1. zinc-blende SiGe in F-43m, (110) surface, 7.9 Å film, hydrogen-capped: PBEsol E_vac − E_CBM 3.40 eV